Pd4Mg3As (R-3m) by r2SCAN (remark: metallic, and in good metals electrons carry most of the heat) => ratio of bulk modulus to shear modulus 3.91, longitudinal elastic wave velocity (vl) 4.47 km/s, transverse wave speed cT 1.95 km/s, average sound velocity 2.21 km/s, Debye temperature TD 263 K, κL,min 0.75 W/mK
Rh4YLaGe4 (P4/mmm) by r2SCAN (remark: metallic, and in good metals electrons carry most of the heat) => ratio of bulk modulus to shear modulus 1.93, longitudinal elastic wave velocity (vl) 5.11 km/s, transverse wave speed cT 2.83 km/s, average sound velocity 3.15 km/s, Debye temperature TD 358 K, κL,min 0.87 W/mK
Pt4YCa (F-43m) by r2SCAN (remark: metallic, and in good metals electrons carry most of the heat) => ratio of bulk modulus to shear modulus 2.42, longitudinal elastic wave velocity (vl) 4.34 km/s, transverse wave speed cT 2.24 km/s, average sound velocity 2.51 km/s, Debye temperature TD 282 K, κL,min 0.70 W/mK
Gd5Sb3 (P63/mcm) by r2SCAN+rVV10 (remark: metallic, and in good metals electrons carry most of the heat) => ratio of bulk modulus to shear modulus 1.84, longitudinal elastic wave velocity (vl) 3.67 km/s, transverse wave speed cT 2.06 km/s, average sound velocity 2.29 km/s, Debye temperature TD 224 K, κL,min 0.47 W/mK
TaBa3P3O (Pnma) by r2SCAN+rVV10 => ratio of bulk modulus to shear modulus 2.52, longitudinal elastic wave velocity (vl) 3.80 km/s, transverse wave speed cT 1.94 km/s, average sound velocity 2.17 km/s, Debye temperature TD 208 K, κL,min 0.44 W/mK
Al2Cu2PtNiHf2 (P-4m2) by r2SCAN (remark: metallic, and in good metals electrons carry most of the heat) => ratio of bulk modulus to shear modulus 3.80, longitudinal elastic wave velocity (vl) 4.53 km/s, transverse wave speed cT 2.00 km/s, average sound velocity 2.26 km/s, Debye temperature TD 273 K, κL,min 0.78 W/mK
Y3Cu4As4O2 (I4/mmm) by r2SCAN (remark: metallic, and in good metals electrons carry most of the heat) => ratio of bulk modulus to shear modulus 2.42, longitudinal elastic wave velocity (vl) 4.73 km/s, transverse wave speed cT 2.44 km/s, average sound velocity 2.73 km/s, Debye temperature TD 319 K, κL,min 0.82 W/mK
cubic Laves phase Co2Ti by r2SCAN (remark: metallic, and in good metals electrons carry most of the heat) => ratio of bulk modulus to shear modulus 2.24, longitudinal elastic wave velocity (vl) 6.22 km/s, transverse wave speed cT 3.29 km/s, average sound velocity 3.67 km/s, Debye temperature TD 472 K, κL,min 1.3 W/mK
C8H8O14P2Sn4 (P21/c) by r2SCAN+rVV10 => ratio of bulk modulus to shear modulus 1.43, longitudinal elastic wave velocity (vl) 3.53 km/s, transverse wave speed cT 2.12 km/s, average sound velocity 2.35 km/s, Debye temperature TD 304 K, κL,min 0.82 W/mK
TiTe2 (titanium ditelluride) (P63mc) by r2SCAN+rVV10 (remark: metallic, and in good metals electrons carry most of the heat) => ratio of bulk modulus to shear modulus 1.77, longitudinal elastic wave velocity (vl) 2.92 km/s, transverse wave speed cT 1.66 km/s, average sound velocity 1.84 km/s, Debye temperature TD 181 K, κL,min 0.38 W/mK
SnHgCu2TeS3 (Cm) by r2SCAN => ratio of bulk modulus to shear modulus 2.78, longitudinal elastic wave velocity (vl) 3.97 km/s, transverse wave speed cT 1.96 km/s, average sound velocity 2.20 km/s, Debye temperature TD 229 K, κL,min 0.54 W/mK
CsMo3Br3Cl4 (P-31c) by r2SCAN+U+rVV10 => ratio of bulk modulus to shear modulus 2.22, longitudinal elastic wave velocity (vl) 2.38 km/s, transverse wave speed cT 1.26 km/s, average sound velocity 1.41 km/s, Debye temperature TD 137 K, κL,min 0.29 W/mK